DFT results

[r2SCAN+rVV10] bare RuAl(110), surface Ru atom (bonded to 6 Al and 4 Ru, and to Br of the adsorbate; 0.1 Å above the adsorbate-free surface's top heavy atom; one of 4 alike) beside reacted Br2 (split into 2 × Br (on Ru)), coverage 1.00 per nm² (remark: other products may be lower): minimum Ru–Al bond length = 2.57 Å, longest Ru–Al bond length = 2.66 Å, minimum Ru–Ru bond length = 2.95 Å, length of the longest ruthenium–ruthenium bond = 3.05 Å, Ru–Br bond length to the adsorbate = 2.55 Å